| crystal | case | method | remark | ¹⁷O quadrupolar coupling constant C_Q [MHz] |
|---|---|---|---|---|
| amorphous InGaZnO4 of low density (5.53 g/cm³) | O atom (bonded to 1 In, 2 Ga and 1 Zn at 1.87 to 2.40 Å), defect-free, quenched sample 8 | r2SCAN with semicore states | such values missed their lab check; a learned potential made the glass | 3.43 |